First-principles data

CuFe5N4 in P-4m2 by r2SCAN -> crystal density 5.97 g cm⁻³, ΔE vs. competing phases 134 meV per atom, atomization energy per atom 4.63 eV atom⁻¹, DOS(E_F) 0.33 per eV per atom
AgCuO4Y2 in P-6m2 by r2SCAN+rVV10 -> magnetic moment per atom 0.00 μB per atom
Y2ZnGeO6 in Pna21 by r2SCAN -> crystal density 5.36 g cm⁻³, ΔE vs. competing phases 53 meV per atom, atomization energy per atom 5.88 eV atom⁻¹
AlBe2N4P in Pmn21 by r2SCAN -> E_f -1.30 eV atom⁻¹
LaSn2 in Cmmm, non-spin-polarized by r2SCAN -> crystal density 7.01 g cm⁻³, atomization energy per atom 4.20 eV atom⁻¹, DOS(E_F) 0.444 per eV per atom
Ge3Sn7 in P-1 by r2SCAN -> magnetic moment per atom 0.00 μB per atom
CrInS5Zn2 in P63/mmc by r2SCAN+rVV10 (remark: the magnetic order is undecided) -> magnetic moment per atom 0.33 μB per atom
K4Ba4Ti3SnRu4O24 in P-43m by r2SCAN -> magnetic moment per atom 0.00 μB per atom
FeMgO4Sn in P4122, double counting: following, bands: pbesol, kelvin: 600 by PBEsol+DMFT at 600 K -> smaller of the magnetic-ion shares of the valence and conduction band edge states in DMFT, taken as 0 when no gap exists or a wide band sets it 6 %
SiSe3 in P-1 by r2SCAN+rVV10 -> volume 27.7 A^3/atom
Cr3NPt in P-4m2 by r2SCAN -> magnetic moment per atom 0.00 μB per atom
La2O5Sb in P21/c by r2SCAN+rVV10 -> E_f -2.99 eV atom⁻¹